| compound | symmetry | system | theory | result |
|---|---|---|---|---|
| Cd1 Hg1 S1 Se1 | Ima2 | - | Stillinger-Weber (force field) | transverse speed of sound in a polycrystal 2.053 km/s; elastic Debye temperature 229.1 K |
| Al2 Ga2 In2 Se1 Te5 | Cm | uniaxial strain ε = +3% along [010] | HSE06+D3 | computed band gap 1.48 eV |
| VWB4 | Pmmm | -2% uniaxial strain along [100] | MS-PBEl | density of states within about 0.2 eV of the Fermi level 0.418 states/eV per atom |
| C1 Co1 Ir2 Mg1 | P4/mmm | - | SevenNet-l3i5 (machine-learned potential) | volume 12.8 Å³/atom |